Simulation summary

At the r²SCAN level, an O vacancy–F complex near the amorphous Al₂O₃/bixbyite In₂O₃(001) interface (at a depth of 5.2 Å in amorphous Al₂O₃ from interface 1) (remark: one site in one model; shallow levels aren't counted; includes a wider rearrangement of the stack) shows an energetically favored defect charge across the full bandgap of bixbyite In₂O₃ of 1 e.